First-principles data

Within r²SCAN, Pd3Ag2Bi (space group Cmmm) is found to have a computed electronic band gap of 0.00 eV.
K2AuGaF6 (space group #12) was studied in HSE06, where its computed electronic band gap equals 4.87 eV.
NaLiTa2S4 (space group P-3m1) was studied in MN15, where its computed electronic band gap equals 2.34 eV.
Within PBEsol+DMFT, Co3GaVSe8 (space group R3m) is found to have a computed electronic band gap of 0.00 eV.